| Compound | Symmetry | Functional | Average volume per atom [Å^3/atom] |
|---|---|---|---|
| 1T-hafnium disulfide | - | DFT (LDA) | 21 |
| orthorhombic GeSc2SeTe3 | Imm2 | PET-OMAD-S (machine-learned potential) | 27 |